First-principles data

compound & symmetry & system & method & shortest distance between the two Pb atoms [Å] \\
\hline
Rh8PbGe5Si2 & Pm & far pair & r2SCAN & 5.657 \\
Co25Pb2 & I4/mmm & middle pair & r2SCAN & 3.631 \\
Sn5PbSiO8 & P1 & close pair & HSE06 & 3.613 \\
Ru2Al11Pb & P1 & far pair & r2SCAN & 3.709 \\
Ta7PbW8 & C2/m & close pair & r2SCAN & 3.070 \\
Li5PbNb2O8 & P2 & middle pair & r2SCAN & 3.922 \\
Ru8PbB9 & Cc & middle pair & r2SCAN & 4.146 \\